Task: estimate the r2SCAN+rVV10 result for the reaction C5H5* → C5H4* + H* (ligand's decomposition on a metal; following CpH → C5H5* + H) on pristine W(110) surface (1.13 nm² cell).
Answer: transition-state interatomic distance of the C–H bond broken in the reaction 1.62 Å and lower-bound estimate of the transition structure's imaginary frequency 1207 cm-1

Task: estimate the r2SCAN+rVV10 result for the reaction C2H5* + H* → C2H6(g) (recombinative desorption) at two neighbouring top atoms (N-C2H5 and N-H) on InN(000-1) surface with spectator H adatoms away from the reaction site (H on three top atoms in four, 1.30 nm² cell) (remark: its electronic state is in doubt).
Answer: TS distance between the C and H atoms that become bonded 1.27 Å, transition-state interatomic distance of the N–C bond broken in the reaction 4.26 Å, transition-state interatomic distance of the N–H bond broken in the reaction 1.34 Å and lower-bound estimate of the transition structure's imaginary frequency 1234 cm-1

Task: estimate the r2SCAN+rVV10 result for the etch step H(g) → H (on the site's own C), with the surface's Si-C (the named bond) parted, which frees CH4 (the first reaction of H• near the C-Si back bond of (*Si)CH3; once the site has reacted with 2 H2) on 4H-SiC(000-1), with one H on each top C atom (0.98 nm² cell) (remark: on the hexagonally stacked one of this polytype's two terraces).
Answer: C-H distance at the transition state (a bond that the reaction forms) 1.73 Å and TS imag. freq. (lower limit) 937 cm-1

Q: What does r2SCAN+rVV10 give for the reaction CH3* + H* → CH4(g) (recombinative desorption) at two bonded surface atoms (Ga-CH3 and P-H) on otherwise clean GaP(110) surface (1.25 nm² cell)?
A: The saddle-point distance R(C···H) of the bond formed in the reaction is 1.58 Å, the saddle-point distance R(Ga···C) of the bond broken in the reaction is 2.12 Å, the saddle-point distance R(P···H) of the bond broken in the reaction is 1.71 Å and the lower bound on the imaginary barrier frequency ω‡ is 1146 cm-1.

Task: estimate the r2SCAN+rVV10 result for the reaction SiH2CH3* + H* → SiH2* + CH4(g) (elimination from an adsorbed fragment; the group's CH3 leaves with the other site's H) at the two atoms of one dimer (Ge-SiH2CH3 and Ge-H) on otherwise hydrogen-terminated Ge(001) 2x1 surface (2.56 nm² cell).
Answer: TS distance between the C and H atoms that become bonded 1.26 Å, transition-state interatomic distance of the Si–C bond broken in the reaction 2.13 Å, transition-state interatomic distance of the Ge–H bond broken in the reaction 2.07 Å and lower-bound estimate of the transition structure's imaginary frequency 670 cm-1